MnFe3 [P4/mmm]; LDA; mean density of states in a window of roughly ±0.2 eV centred on EF: 1.117 states/eV per atom; average electron speed at the Fermi level: 2.410 10⁵ m/s; spin polarization near the Fermi level: 40.11 %; largest on-site spin moment: 2.195 Bohr magnetons
GeFe2O4 [#227], moments aligned ferromagnetically; PBE+U; total magnetic moment per atom: 1.14 μB per atom
Pt2Ga3 [#164]; SevenNet-0 (machine-learned potential); heat of formation: -0.61 eV atom⁻¹
BaPbHf2O6 [#123]; PBEsol (remark: doubtful); average electron effective mass: 0.83 m₀